Compound & Symmetry & Case & Method & Unpaired-electron count n_unp at a net charge of -1 & Unpaired-electron count n_unp at a net charge of -2 \\
\hline
Mg2ZnO3 & P-3m1 & Zn vacancy & r2SCAN with HSE06 band edges & 1 & 0.00 \\